First-principles data

At the PET-OMAD-S (machine-learned potential) level, Mg6ZnGa (Pm-3) (remark: without LO-TO splitting) shows a highest-frequency Γ mode without LO–TO splitting of 388 cm⁻¹. At the DFT (PBEsol) level, ordered In0.25Al0.75P0.75Sb0.25 (P3m1) (remark: without LO-TO splitting) shows a highest-frequency Γ mode without LO–TO splitting of 442 cm⁻¹. According to DFT (PBEsol), Fr2YInI6 (Fm-3m) (remark: without LO-TO splitting) has a highest-frequency Γ mode without LO–TO splitting of 160 cm⁻¹. At the DFT (PBEsol) level, VNi (Cmmm) (in the VRh lattice) (remark: without LO-TO splitting) shows a highest-frequency Γ mode without LO–TO splitting of 237 cm⁻¹. At the hybrid DFT (HSE06) level, SrAuZn2Ga (Imm2) (remark: without LO-TO splitting) shows a highest-frequency Γ mode without LO–TO splitting of 169 cm⁻¹. At the DFT (PBEsol) level, Sc2PBi (P63/mmc) (at 2 GPa) (remark: without LO-TO splitting) shows a highest-frequency Γ mode without LO–TO splitting of 352 cm⁻¹. At the PBE0 level, SrRuCdH6 (R3m) (remark: without LO-TO splitting) shows a highest-frequency Γ mode without LO–TO splitting of 1883 cm⁻¹. According to hybrid DFT (HSE06), Sc2Cd (Cmcm) (remark: without LO-TO splitting) has a highest-frequency Γ mode without LO–TO splitting of 236 cm⁻¹. According to DFT (PBEsol), Ru2RhAl3 (P4/mmm) (remark: without LO-TO splitting) has a highest-frequency Γ mode without LO–TO splitting of 372 cm⁻¹. At the r2SCAN+D4 level, ordered K0.75Rb0.25F (Cmmm) (remark: without LO-TO splitting) shows a highest-frequency Γ mode without LO–TO splitting of 272 cm⁻¹. According to MACE-MPA-0 (machine-learned potential), Ag2CdGeS4 (I-4) ((001)-plane biaxial strain: +2.25%, cell clamped out of plane) (remark: without LO-TO splitting) has a highest-frequency Γ mode without LO–TO splitting of 317 cm⁻¹. According to DFT (r2SCAN), ordered Sc0.5In0.5N (Pmmn) (pressure: 6 GPa) (remark: without LO-TO splitting) has a highest-frequency Γ mode without LO–TO splitting of 604 cm⁻¹. According to DFT (LDA), MoAs (P-6m2) (on the lattice of MoP) (remark: without LO-TO splitting) has a highest-frequency Γ mode without LO–TO splitting of 381 cm⁻¹. According to PET-OMAD-S (machine-learned potential), NaLiS (P4/nmm) (remark: without LO-TO splitting) has a highest-frequency Γ mode without LO–TO splitting of 445 cm⁻¹. According to MACE-MPA-0 (machine-learned potential), Ba2Au4ZnGaIn2 (C222) (biaxial ε_∥ = -1%, (001) plane) (remark: without LO-TO splitting) has a highest-frequency Γ mode without LO–TO splitting of 137 cm⁻¹. According to DFT (PBEsol), ordered In0.25Ga0.75P0.25Sb0.75 (P3m1) (remark: without LO-TO splitting) has a highest-frequency Γ mode without LO–TO splitting of 332 cm⁻¹. At the PET-OMat-S (machine-learned potential) level, V3Ir5 (Amm2) (remark: without LO-TO splitting) shows a highest-frequency Γ mode without LO–TO splitting of 265 cm⁻¹. According to HISS, Ta2Si (I4/mcm) (+1.2% uniaxial deformation along [100]) (remark: without LO-TO splitting) has a highest-frequency Γ mode without LO–TO splitting of 455 cm⁻¹. According to DFT (PBEsol), CrSi2-type TaGe2 (pressure: 10 GPa) (remark: without LO-TO splitting) has a highest-frequency Γ mode without LO–TO splitting of 273 cm⁻¹. According to DFT (r2SCAN), WC-type MoN (P-6m2) (remark: without LO-TO splitting) has a highest-frequency Γ mode without LO–TO splitting of 502 cm⁻¹. At the hybrid DFT (HSE06) level, NaIF6 (R-3) (remark: doubtful: it relaxed to a cell whose proportions differ from the given one's by over 8%; without LO-TO splitting) shows a highest-frequency Γ mode without LO–TO splitting of 609 cm⁻¹. At the hybrid DFT (HSE06) level, CuGa3P2Se2 (P-4m2) (remark: without LO-TO splitting) shows a highest-frequency Γ mode without LO–TO splitting of 377 cm⁻¹. According to DFT (r2SCAN), Sb4AlN5 (I-4m2) (remark: without LO-TO splitting) has a highest-frequency Γ mode without LO–TO splitting of 670 cm⁻¹. At the DFT (PBEsol) level, NiPtPd8Bi2 (C2/m) (pressure: 3 GPa) (remark: without LO-TO splitting) shows a highest-frequency Γ mode without LO–TO splitting of 211 cm⁻¹.